Simulation summary

We ran VASP (mBJ) on 7 µm of 4H-SiC, doped to 1e16 cm⁻³ (remark: an upper limit) and found that its log10 of the tunnelling current at breakdown is -20 A/cm².
When 40 µm of 2H-GaN, doped to 2e15 cm⁻³ is calculated with Band-to-band tunnelling model with HSE06 gap and PBE momentum matrix elements (remark: an upper limit), the log10 of the tunnelling current at breakdown is -20 A/cm².
We ran VASP (mBJ) on 32 um 3C-C with 2E15/cm3 doping (remark: an upper limit) and found that its log10 of the tunnelling current at breakdown is -20 A/cm².
We ran VASP (PBE) on a 5 µm thick 3C-BP layer with a doping concentration of 1 × 10¹⁷ cm⁻³ (remark: an upper limit) and found that its log10 of the tunnelling current at breakdown is -20 A/cm².